First-principles data

crystal & space group & system & experiment & method & result \\
\hline
Sb1 Se3 & No. 123 & - & - & DFT-PBEsol & frequency of the lowest Γ-point optical mode (negative values denote imaginary frequencies) 39.61 cm⁻¹ \\
O6 Sr1 Ti3 & No. 155 & - & - & MACE-MPA-0 (machine-learned potential) & frequency of the lowest Γ-point optical mode (negative values denote imaginary frequencies) -264.1 cm⁻¹ \\
V2CN & P4/mmm & -2.4% biaxial strain in the (110) plane, other dimensions held & - & DFT (r2SCAN) & frequency of the lowest Γ-point optical mode (negative values denote imaginary frequencies) 184.7 cm⁻¹ \\
ilmenite-type lithium tantalate & - & - & - & SevenNet-0+D3(BJ) (machine-learned potential) & frequency of the lowest Γ-point optical mode (negative values denote imaginary frequencies) 102.0 cm⁻¹ \\
C1 O6 Si2 & No. 5 & - & - & DFT (r2SCAN) & frequency of the lowest Γ-point optical mode (negative values denote imaginary frequencies) 135.7 cm⁻¹ \\
PbGa5P4 & R3m & - & - & GFN1-xTB (tight binding) & frequency of the lowest Γ-point optical mode (negative values denote imaginary frequencies) 26.94 cm⁻¹ \\
Cd2 Mg1 S1 Te2 & No. 44 & +1% isotropic strain within the (100) plane & - & DFT-PBE & frequency of the lowest Γ-point optical mode (negative values denote imaginary frequencies) 34.62 cm⁻¹ \\
Hf2 N4 Si1 & No. 227 & - & - & DFT-PBEsol & frequency of the lowest Γ-point optical mode (negative values denote imaginary frequencies) 26.56 cm⁻¹ \\
TiW & Cmmm & +2.4% uniaxial strain along [001] & - & EAM (force field) & frequency of the lowest Γ-point optical mode (negative values denote imaginary frequencies) 86.00 cm⁻¹ \\
Ge1 Pd2 Si1 & No. 11 & - & - & PET-OMat-S (machine-learned potential) & frequency of the lowest Γ-point optical mode (negative values denote imaginary frequencies) 83.82 cm⁻¹ \\
NaAsF6 & Fm-3m & on the lattice of NaSbF6 & - & DFT-PBEsol & frequency of the lowest Γ-point optical mode (negative values denote imaginary frequencies) 32.75 cm⁻¹; ε∞ (isotropic average) 1.682; n∞ (orientational average) 1.297; optical birefringence (extraordinary minus ordinary) 0.000 \\
Hf1 O10 Zr4 & No. 87 & +1.5% biaxial strain parallel to (100), zero out-of-plane strain & - & DFT-PBE & frequency of the lowest Γ-point optical mode (negative values denote imaginary frequencies) 60.87 cm⁻¹ \\
rock-salt ZrN & Fm-3m & +3% biaxial strain in the (001) plane, other dimensions held & - & PET-MAD-S 1.6 (machine-learned potential) & frequency of the lowest Γ-point optical mode (negative values denote imaginary frequencies) 399.5 cm⁻¹ \\
HfZrSe4 & C2/m & +6.75% shear strain between [010] and [001] & - & vdW-DF-cx & frequency of the lowest Γ-point optical mode (negative values denote imaginary frequencies) 50.72 cm⁻¹ \\
Ca4ZnO5 & R-3m & - & - & SevenNet-l3i5 (machine-learned potential) & frequency of the lowest Γ-point optical mode (negative values denote imaginary frequencies) 58.93 cm⁻¹ \\
rock-salt SiC & Fm-3m & +3.6% uniaxial strain along [111] & - & DFT-PBE & frequency of the lowest Γ-point optical mode (negative values denote imaginary frequencies) 307.9 cm⁻¹ \\
C1 La1 Lu1 O1 & No. 160 & -1.5% strain applied along the [0001] axis & - & DFT-PBEsol & frequency of the lowest Γ-point optical mode (negative values denote imaginary frequencies) -174.7 cm⁻¹ \\
CaLaLi4Ge4 & C2/m & - & - & PET-OMAD-S (machine-learned potential) & frequency of the lowest Γ-point optical mode (negative values denote imaginary frequencies) 74.63 cm⁻¹ \\
monoclinic nickel diphosphide & No. 15 & - & - & MACE-MPA-0 (machine-learned potential) & frequency of the lowest Γ-point optical mode (negative values denote imaginary frequencies) 165.1 cm⁻¹ \\
Li2 N2 Sn1 & No. 164 & +3.38% shear, axes [0001] and [1-100] & - & DFT-PBEsol & frequency of the lowest Γ-point optical mode (negative values denote imaginary frequencies) 244.9 cm⁻¹ \\
Al1 Ga2 P3 & No. 119 & under 2 GPa pressure & - & DFT-PBE & frequency of the lowest Γ-point optical mode (negative values denote imaginary frequencies) 95.89 cm⁻¹; ε∞ (isotropic average) 9.597; n∞ (orientational average) 3.098 \\
molybdenum phosphide & No. 109 & - & - & DFT (r2SCAN) & frequency of the lowest Γ-point optical mode (negative values denote imaginary frequencies) 149.7 cm⁻¹ \\
2H-tungsten disulphide & No. 194 & - & - & r²SCAN+rVV10 & frequency of the lowest Γ-point optical mode (negative values denote imaginary frequencies) 25.20 cm⁻¹ \\
Co1 Pd2 Ru1 Si8 & No. 99 & - & - & MACE-MPA-0 (machine-learned potential) & frequency of the lowest Γ-point optical mode (negative values denote imaginary frequencies) -27.76 cm⁻¹ \\
barium sulphide & No. 194 & ε = +2.4% along [1-100], all other strain components zero & - & DFT-PBEsol & frequency of the lowest Γ-point optical mode (negative values denote imaginary frequencies) 44.01 cm⁻¹ \\
Hf2N2S & P-3m1 & - & - & DFT-PBE & frequency of the lowest Γ-point optical mode (negative values denote imaginary frequencies) 117.2 cm⁻¹; ε∞ (isotropic average) 8.641; n∞ (orientational average) 2.940 \\
D03 triiron aluminide & - & - & - & MACE-MPA-0 (machine-learned potential) & frequency of the lowest Γ-point optical mode (negative values denote imaginary frequencies) 192.8 cm⁻¹ \\
CuAu-ordered silver indium diselenide & - & +3% biaxial strain parallel to (110), zero out-of-plane strain & - & DFT-PBEsol & frequency of the lowest Γ-point optical mode (negative values denote imaginary frequencies) 39.55 cm⁻¹ \\
GaInAsSb & Pmm2 & - & - & DFT (LDA) & frequency of the lowest Γ-point optical mode (negative values denote imaginary frequencies) 46.59 cm⁻¹ \\
cubic boron nitride & - & ε = +2.4% along [110], all other strain components zero & unstrained BN (zincblende, F-43m): electronic permittivity 4.5 & DFT (r2SCAN) & frequency of the lowest Γ-point optical mode (negative values denote imaginary frequencies) 972.0 cm⁻¹; ε∞ (isotropic average) 4.487 \\
tungsten telluride & - & nanosheet, in-plane εxx = εyy = +3% & - & DFT-PBE & frequency of the lowest Γ-point optical mode (negative values denote imaginary frequencies) 117.4 cm⁻¹ \\
GaBP2 & R3m & +1.6% biaxial strain in the (0001) plane & - & PBE+D3 & frequency of the lowest Γ-point optical mode (negative values denote imaginary frequencies) 145.5 cm⁻¹ \\